We ran r²SCAN on a-Ti0.67Si0.33O2 (remark: a learned potential made the glass) and found that its static k value is 14.458. When a-Zn0.75Si0.14Ga0.11O1.2 is calculated with r²SCAN (remark: a learned potential made the glass), the static k value is 11.146. We ran r²SCAN on a-Al0.76Ti0.24O1.62 (remark: a learned potential made the glass) and found that its static k value is 12.722. We ran r²SCAN on a-Zn0.7Zr0.3O1.3 (remark: a learned potential made the glass) and found that its static k value is 18.769. We ran r²SCAN on a-In0.09Ge0.1As0.29Se0.52 (remark: a learned potential made the glass) and found that its static k value is 12.963. We ran r²SCAN+rVV10 on a-Se-Sb (10 at.% Sb, balance Se) (remark: a learned potential made the glass) and found that its ε_static is 12.7. We ran r²SCAN on a-Ge0.28Se0.62S0.1 (remark: a learned potential made the glass) and found that its static k value is 6.999. We ran r²SCAN on amorphous Si70Ge20Sr10 oxide (remark: a learned potential made the glass) and found that its static k value is 5.470. We ran r²SCAN on amorphous Si79B13Al8 oxide (remark: a learned potential made the glass) and found that its static k value is 3.810. When a-Hf0.46Al0.29Ta0.25O1.98 is calculated with r²SCAN (remark: a learned potential made the glass), the static k value is 15.722. We ran r²SCAN on amorphous B50N30Si14H6 at 2.748 g/cm³ (remark: a learned potential made the glass) and found that its static k value is 13.776. When a-Si0.44Al0.25B0.23Zn0.08O1.68 is calculated with r²SCAN (remark: a learned potential made the glass), the static k value is 5.166.